Simulation summary

According to DFT-r2SCAN, the (11$\bar{2}$0) facet of γ-manganese sulfide (P6$_3$mc) (top layer MnS, then MnS, from the bulk band edges) has an electron affinity of 3.64 eV. At the r2SCAN+rVV10 level, the (201) surface of BiTe2 (C2/m) (ending in Te over Te and 2 Te) shows an outer atoms move out from slab middle (Te) of -0.16 Å. At the DFT-r2SCAN level, the (001) facet of tetragonal Zn$_3$Rh$_4$Hf (P4/mmm) (top layer 2 Zn, then 2 Rh and, on the other side, top layer 2 Rh, then HfZn) shows a mean surface energy of 2.03 J/m² and a mean tensile surface stress averaged over directions of 1.1 N/m. According to DFT-r2SCAN, a dilute Pt dopant in α-molybdenum disilicide (remark: it replaces Mo; with a chemical potential of -1.41 eV for the replaced atom) has a heat of solution from its element of 0.91 eV.